At the DFT-PBEsol level, a CoPSrZn(101) slab [P4/nmm, No. 129] (10.6 Å thick film) shows a work function Φ of 3.35 eV.

At the AM05 level, a (001) slab of Co5Ni2 (≈11-Å-thick layer, film plane {210} in the underlying cubic frame) shows a work function Φ of 3.91 eV.

At the DFT-r2SCAN level, an Au3InSn(001) slab [Pmmn, No. 59] (9.8 Å thick film) shows a work function Φ of 4.42 eV.

According to EV93, a Hf2N3Y2(001) slab [C2/m, No. 12] (5.5 Å thick film) has a work function Φ of 3.26 eV.

At the DFT-PBEsol level, a (10-11) slab of Ag2Pt (t_film ≈ 11 Å, surface ∥ parent {511}_cubic, outermost Ag → Pd) shows a work function Φ of 5.15 eV.

According to DFT-PBEsol, a Ba2GaSn6(110) slab [Fm-3m, No. 225] (7.2 Å thick film) has a work function Φ of 3.41 eV.

According to DFT-r2SCAN, a La3Ni2Si3(001) slab [Cmcm, No. 63] (7.6 Å thick film) has a work function Φ of 3.77 eV.

According to DFT-r2SCAN, the (100) surface of Ru2PtCuAl2 [Cmmm] (8.3 Å film) has a work function Φ of 4.86 eV.

At the DFT-PBEsol level, a (10-11) film of Fe3Ga2 (about 8 Å thick, with Mo for the outermost Fe) shows a work function Φ of 4.52 eV.

At the DFT-r2SCAN level, a CuO2Sr(100) slab [Cmcm, No. 63] (3.6 Å thick film) (remark: doubtful) shows a work function Φ of 1.49 eV.

According to DFT-PBEsol, a LaNbOP(100) slab [P4/nmm, No. 129] (6.0 Å thick film) has a work function Φ of 3.31 eV.

According to DFT-PBEsol, the (110) surface of CrIr [P4/mmm] (16.8 Å film) (remark: doubtful) has a work function Φ of 5.00 eV.

At the WC level, a (001) slab of Sb5Sc4Ti (≈14-Å-thick layer, film plane {100} in the underlying cubic frame) shows a work function Φ of 4.07 eV.

At the DFT-PBEsol level, the (11-20) surface of LaScNi2Si2 [P-3m1] (6.2 Å film) shows a work function Φ of 3.80 eV.

According to BLYP, a (0001) slab of Cu3Si (around 8 angstroms thick, outermost copper swapped out for palladium) (remark: doubtful) has a work function Φ of 4.56 eV.

According to SCAN+rVV10, a BiSb3Te6(100) slab [Imm2, No. 44] (6.5 Å thick film) has a work function Φ of 4.68 eV.